First-principles data

Crystal  Space group  Functional  Result
SrGa4O7  Pmn21  r2SCAN  Ga 4s orbital occupancy per atom 0.5; DOS-weighted average of E − E_VBM over occupied Ga 4s states -5.14 eV; Ga 4p orbital occupancy per atom 0.8; DOS-weighted average of E − E_VBM over occupied Ga 4p states -3.01 eV; O 2p orbital occupancy per atom 5.0; DOS-weighted average of E − E_VBM over occupied O 2p states -1.85 eV
RbMg4Tl5  P4/mmm  r2SCAN  Rb 4p orbital occupancy per atom 6.0; mean energy of the filled rubidium 4p states measured from the Fermi level -13.07 eV; Tl 6s orbital occupancy per atom 1.7; mean energy of the filled thallium 6s states measured from the Fermi level -6.35 eV; Tl 6p orbital occupancy per atom 2.5; mean energy of the filled thallium 6p states measured from the Fermi level -2.46 eV
ordered Mg0.5Cd0.5Se  Pmn21  r2SCAN+rVV10  Cd 4d orbital occupancy per atom 10; DOS-weighted average of E − E_VBM over occupied Cd 4d states -8.11 eV; Se 4p orbital occupancy per atom 5.3; DOS-weighted average of E − E_VBM over occupied Se 4p states -2.04 eV
Ti5Fe4Co  P4/mmm  r2SCAN  Ti 3d orbital occupancy per atom 2.9; mean energy of the filled titanium 3d states measured from the Fermi level -2.28 eV; Fe 3d orbital occupancy per atom 7.0; mean energy of the filled iron 3d states measured from the Fermi level -1.93 eV; Co 3d orbital occupancy per atom 7.8; mean energy of the filled cobalt 3d states measured from the Fermi level -2.50 eV
Co2Fe3P6TeO24  P1  r2SCAN+U  Te 5s orbital occupancy per atom 1.3; DOS-weighted average of E − E_VBM over occupied Te 5s states -9.68 eV; Te 5p orbital occupancy per atom 1.6; DOS-weighted average of E − E_VBM over occupied Te 5p states -7.58 eV; O 2p orbital occupancy per atom 5.0; DOS-weighted average of E − E_VBM over occupied O 2p states -3.81 eV
Co3NiSb12  R-3  r2SCAN  Sb 5p orbital occupancy per atom 3.3; mean energy of the filled antimony 5p states measured from the Fermi level -3.64 eV
Au3Al  C2/m  r2SCAN  Au 5d orbital occupancy per atom 9.7; mean energy of the filled gold 5d states measured from the Fermi level -5.03 eV; Al 3p orbital occupancy per atom 2.5; mean energy of the filled aluminum 3p states measured from the Fermi level -4.65 eV
Y2AlSi  Amm2  r2SCAN  Y 4d orbital occupancy per atom 2.1; mean energy of the filled yttrium 4d states measured from the Fermi level -1.69 eV; Al 3p orbital occupancy per atom 2.3; mean energy of the filled aluminum 3p states measured from the Fermi level -2.25 eV; Si 3p orbital occupancy per atom 3.1; mean energy of the filled silicon 3p states measured from the Fermi level -2.52 eV
MgTi2Pt3  P4/mmm  r2SCAN  Ti 3d orbital occupancy per atom 2.8; mean energy of the filled titanium 3d states measured from the Fermi level -2.27 eV; Pt 5d orbital occupancy per atom 9.0; mean energy of the filled platinum 5d states measured from the Fermi level -4.00 eV
Sc2P  Pnma  r2SCAN  Sc 3d orbital occupancy per atom 2.0; mean energy of the filled scandium 3d states measured from the Fermi level -1.67 eV; P 3p orbital occupancy per atom 4.0; mean energy of the filled phosphorus 3p states measured from the Fermi level -3.73 eV
NiPdCu  I4mm  r2SCAN  Ni 3d orbital occupancy per atom 8.8; mean energy of the filled nickel 3d states measured from the Fermi level -1.88 eV; Pd 4d orbital occupancy per atom 9.4; mean energy of the filled palladium 4d states measured from the Fermi level -3.08 eV; Cu 3d orbital occupancy per atom 9.8; mean energy of the filled copper 3d states measured from the Fermi level -2.67 eV
SrAu2Zn2In  P-3m1  r2SCAN  In 5p orbital occupancy per atom 3.0; mean energy of the filled indium 5p states measured from the Fermi level -3.47 eV
SrFeBP2O8(OH)2  C2/c  r2SCAN+U  Fe 3d orbital occupancy per atom 5.6; DOS-weighted average of E − E_VBM over occupied Fe 3d states -5.78 eV; H 1s orbital occupancy per atom 0.4; DOS-weighted average of E − E_VBM over occupied H 1s states -6.67 eV; B 2p orbital occupancy per atom 1.1; DOS-weighted average of E − E_VBM over occupied B 2p states -6.49 eV
Sc6Ge2BiSe3  C2/m  r2SCAN  Bi 6s orbital occupancy per atom 1.6; mean energy of the filled bismuth 6s states measured from the Fermi level -11.48 eV; Bi 6p orbital occupancy per atom 3.9; mean energy of the filled bismuth 6p states measured from the Fermi level -2.76 eV; Se 4p orbital occupancy per atom 4.8; mean energy of the filled selenium 4p states measured from the Fermi level -4.60 eV
Sc6InGa2  Immm  r2SCAN  Sc 3d orbital occupancy per atom 1.8; mean energy of the filled scandium 3d states measured from the Fermi level -1.26 eV; In 5s orbital occupancy per atom 1.2; mean energy of the filled indium 5s states measured from the Fermi level -5.94 eV; In 5p orbital occupancy per atom 2.9; mean energy of the filled indium 5p states measured from the Fermi level -2.05 eV
Ca2Pt4GeSi3  P-4m2  r2SCAN  Pt 5d orbital occupancy per atom 9.0; mean energy of the filled platinum 5d states measured from the Fermi level -4.31 eV; Ge 4s orbital occupancy per atom 1.5; mean energy of the filled germanium 4s states measured from the Fermi level -9.39 eV; Ge 4p orbital occupancy per atom 3.0; mean energy of the filled germanium 4p states measured from the Fermi level -4.06 eV
SrPdAuGa2  P4/nmm  r2SCAN  Ga 4p orbital occupancy per atom 2.4; mean energy of the filled gallium 4p states measured from the Fermi level -2.89 eV
La3Ni2Rh6Pt  R-3m  r2SCAN  Rh 4d orbital occupancy per atom 8.3; mean energy of the filled rhodium 4d states measured from the Fermi level -2.46 eV; Pt 5d orbital occupancy per atom 8.9; mean energy of the filled platinum 5d states measured from the Fermi level -3.45 eV
Sc3SnO  P4/mbm  r2SCAN  Sc 3d orbital occupancy per atom 1.9; mean energy of the filled scandium 3d states measured from the Fermi level -2.08 eV; Sn 5s orbital occupancy per atom 1.4; mean energy of the filled tin 5s states measured from the Fermi level -8.30 eV; Sn 5p orbital occupancy per atom 3.4; mean energy of the filled tin 5p states measured from the Fermi level -2.92 eV
ordered Ga0.5Al0.5F3  R-3  r2SCAN  F 2p orbital occupancy per atom 5.6; DOS-weighted average of E − E_VBM over occupied F 2p states -1.60 eV
Li3NiFe3O8  R-3m  r2SCAN+U  Ni 3d orbital occupancy per atom 8.0; DOS-weighted average of E − E_VBM over occupied Ni 3d states -4.10 eV; Fe 3d orbital occupancy per atom 5.7; DOS-weighted average of E − E_VBM over occupied Fe 3d states -5.87 eV; O 2p orbital occupancy per atom 5.1; DOS-weighted average of E − E_VBM over occupied O 2p states -2.99 eV
Tl3PbZn2F9  P-3m1  r2SCAN  Tl 6s orbital occupancy per atom 1.9; DOS-weighted average of E − E_VBM over occupied Tl 6s states -2.54 eV; Tl 6p orbital occupancy per atom 0.5; DOS-weighted average of E − E_VBM over occupied Tl 6p states -3.48 eV; Pb 6s orbital occupancy per atom 1.8; DOS-weighted average of E − E_VBM over occupied Pb 6s states -4.73 eV
Sc4Pd3Ag  P4/mmm  r2SCAN  Sc 3d orbital occupancy per atom 1.8; mean energy of the filled scandium 3d states measured from the Fermi level -2.26 eV; Pd 4d orbital occupancy per atom 9.3; mean energy of the filled palladium 4d states measured from the Fermi level -3.74 eV; Ag 4d orbital occupancy per atom 9.7; mean energy of the filled silver 4d states measured from the Fermi level -5.36 eV
YScGe2O7  C2  r2SCAN  Ge 4p orbital occupancy per atom 1.0; DOS-weighted average of E − E_VBM over occupied Ge 4p states -3.66 eV; O 2p orbital occupancy per atom 5.0; DOS-weighted average of E − E_VBM over occupied O 2p states -1.92 eV
K4TlF5  I4/m  r2SCAN  K 3p orbital occupancy per atom 6.0; DOS-weighted average of E − E_VBM over occupied K 3p states -11.59 eV; Tl 6s orbital occupancy per atom 1.8; DOS-weighted average of E − E_VBM over occupied Tl 6s states -2.86 eV; Tl 6p orbital occupancy per atom 0.5; DOS-weighted average of E − E_VBM over occupied Tl 6p states -2.65 eV
MnFeSi  P3m1  r2SCAN  Mn 3d orbital occupancy per atom 5.9; mean energy of the filled manganese 3d states measured from the Fermi level -2.56 eV; Fe 3d orbital occupancy per atom 7.1; mean energy of the filled iron 3d states measured from the Fermi level -2.01 eV; Si 3p orbital occupancy per atom 3.0; mean energy of the filled silicon 3p states measured from the Fermi level -4.94 eV
Ce3PrPm2N6  C2/m  r2SCAN  Pm 5d orbital occupancy per atom 1.5; mean energy of the filled promethium 5d states measured from the Fermi level -2.67 eV; N 2p orbital occupancy per atom 4.0; mean energy of the filled nitrogen 2p states measured from the Fermi level -2.77 eV
Zr6TiGa2  P-62m  r2SCAN  Zr 4d orbital occupancy per atom 3.0; mean energy of the filled zirconium 4d states measured from the Fermi level -1.29 eV; Ti 3d orbital occupancy per atom 3.0; mean energy of the filled titanium 3d states measured from the Fermi level -1.06 eV; Ga 4s orbital occupancy per atom 1.2; mean energy of the filled gallium 4s states measured from the Fermi level -6.38 eV
Ra2MnTaO6  I4/mmm  r2SCAN+U  Mn 3d orbital occupancy per atom 4.9; DOS-weighted average of E − E_VBM over occupied Mn 3d states -3.59 eV; Ta 5d orbital occupancy per atom 2.4; DOS-weighted average of E − E_VBM over occupied Ta 5d states -3.62 eV; O 2p orbital occupancy per atom 5.1; DOS-weighted average of E − E_VBM over occupied O 2p states -2.27 eV
Au3Sb  Pnma  r2SCAN  Au 5d orbital occupancy per atom 9.7; mean energy of the filled gold 5d states measured from the Fermi level -4.57 eV; Sb 5s orbital occupancy per atom 1.9; mean energy of the filled antimony 5s states measured from the Fermi level -9.47 eV; Sb 5p orbital occupancy per atom 3.4; mean energy of the filled antimony 5p states measured from the Fermi level -3.90 eV
FrZnF4  I4/mcm  r2SCAN  Zn 3d orbital occupancy per atom 9.6; DOS-weighted average of E − E_VBM over occupied Zn 3d states -4.53 eV; F 2p orbital occupancy per atom 5.7; DOS-weighted average of E − E_VBM over occupied F 2p states -1.46 eV
CoAuTe4  P2/m  r2SCAN+rVV10  Te 5p orbital occupancy per atom 4.2; mean energy of the filled tellurium 5p states measured from the Fermi level -3.57 eV